Calculated properties

Q: What does optB88-vdW//rev-vdW-DF2 give for the reaction Ru(C2H5)(Cp)* → Ru(C2H5)* + (Cp)* on Ru(10-15) (remark: the same calculation in rev-vdW-DF2 missed its lab check)?
A: The forward barrier E_a,fwd, referenced to the adsorbed reactant is 0.25 eV.